{"compound": "(101) In2AlP3 surface", "space_group": "I-4m2", "method": "r2SCAN", "remark": "may be polar", "surface energy per unit area [J/m²]": 1.08}
{"compound": "CuCdAlTe3", "space_group": "Cm", "method": "Boltzmann equation in r2SCAN", "coherence fraction κC/(κP + κC) at 300 K from r2SCAN BTE calculations [%]": 0.98, "max-to-min anisotropy ratio of the phonon thermal conductivity at 300 K from r²SCAN BTE calculations": 1.28, "lowest directional κL at 300 K (r2SCAN, phonon BTE) [W/m-K]": 4.89, "mean phonon Γ/ω at 300 K (r2SCAN BTE) [%]": 1.52, "mean phonon thermal conductivity at 300 K calculated with the r2SCAN functional [W/m-K]": 5.42}
{"compound": "LiPmTe2", "space_group": "P3m1", "system": "temperature: 300, mass of: Li, mass: 23.0", "method": "Boltzmann equation in r2SCAN, with Li's mass set to 23", "orientation-averaged phonon thermal conductivity at 300 K from the Boltzmann transport equation using r²SCAN and a modified mass for one element [W/m-K]": 2.99, "r2SCAN Boltzmann-transport lattice thermal conductivity κl along the best-conducting direction at 300 K after mass substitution on one element [W/m-K]": 3.71, "minimum over directions of the lattice thermal conductivity κl at 300 K from r2SCAN Boltzmann transport with mass substitution on one element [W/m-K]": 1.57, "r2SCAN-BTE phonon thermal conductivity anisotropy factor (highest/lowest direction) at 300 K after changing the atomic mass of one element": 2.37, "direction-averaged κL at 300 K without isotope scattering (r2SCAN phonon BTE, modified atomic mass for one element) [W/m-K]": 3.02, "mean relative phonon linewidth at 300 K (BTE, r2SCAN, one element's mass changed) [%]": 2.23}
{"compound": "LiPd3In4", "space_group": "Im-3m", "method": "r2SCAN", "rigidity modulus [GPa]": 35, "Young's modulus E [GPa]": 96}